First-principles data

Within hybrid DFT (HSE06), SnSTe [Pm, #6] (Pm ordered phase, 63% dissimilar pairs) (remark: doubtful: a label or description may not fit the structure that was computed) is found to have an average DOS within approximately ±0.4 eV of the Fermi level of 0.100 states/eV per atom.